1. Si5O9Te (space group P21): DFT-r2SCAN bulk modulus K 20 GPa
2. Sc2TiO5 (space group P21/c): DFT-r2SCAN bulk modulus K 168 GPa
3. NaMn7Ir6As (space group P4/nmm): DFT-r2SCAN bulk modulus K 123 GPa
4. MgSi2B12 (space group Pnma): DFT-r2SCAN bulk modulus K 173 GPa
5. lutetium pyrosilicate (space group C2/m): DFT-r2SCAN bulk modulus K 160 GPa
6. Ta2ReB2 (space group Pmmn): DFT-PBEsol bulk modulus K 321 GPa
7. rubidium tantalate (space group Pm-3m): DFT-r2SCAN bulk modulus K 205 GPa
8. RhZn6GaSb8 (space group P1): r2SCAN+rVV10 bulk modulus K 58 GPa
9. Be2SiC2 (space group P42/nmc): r2SCAN+rVV10 bulk modulus K 201 GPa
10. Tl2Sr(SeO4)2 (space group R-3m): r2SCAN+rVV10 bulk modulus K 46 GPa
11. WMo (space group Cmme): DFT-PBEsol bulk modulus K 302 GPa
12. Nd6Mg23 (space group Fm-3m): DFT-r2SCAN bulk modulus K 41 GPa
13. Cs2Mg2CoSb3O12 (space group P-1): DFT-r2SCAN bulk modulus K 79 GPa
14. BaRh2Sb2 (space group I4/mmm): r2SCAN+rVV10 bulk modulus K 70 GPa
15. Li5Ag5Sc6In4O20 (space group C2/m): DFT-r2SCAN bulk modulus K 116 GPa
16. Li2Hf3N4 (space group R-3m): DFT-r2SCAN bulk modulus K 189 GPa
17. NiTeO3 (space group P6322): r2SCAN+U bulk modulus K 29 GPa
18. Cu2GeO3 (space group Cc): DFT-r2SCAN bulk modulus K 81 GPa
19. Ir7CuGe8 (space group Pm): DFT-r2SCAN bulk modulus K 178 GPa
20. KRu2Sb2 (space group I4/mmm): r2SCAN+rVV10 bulk modulus K 49 GPa
21. Ba3SnS5 (space group P4/ncc): r2SCAN+rVV10 bulk modulus K 37 GPa
22. Sr7Cu16SnO24 (space group Pmm2): r2SCAN+U bulk modulus K 96 GPa
23. LiSn4Se4S4 (space group F-43m): DFT-r2SCAN bulk modulus K 45 GPa
24. MnHf3Se7 (space group P-3): r2SCAN+U bulk modulus K 37 GPa